Calculated properties

At the r2SCAN level, Hf4InGaP2 (space group P-6m2) shows an absolute value of the nuclear quadrupole coupling constant of gallium of 53.3 MHz, a highest Ga NQR frequency of 26.6 MHz, a principal EFG component V_zz at the P site of 0.69 ×10²¹ V/m² and a η of the EFG at P of 0.00. At the r2SCAN level, the La-In compound La2In3 (space group Fdd2) shows a per-atom electron population of the occupied In(5p) states of 2.1 and a mean energy of the filled indium 5p states measured from the Fermi level of -2.04 eV.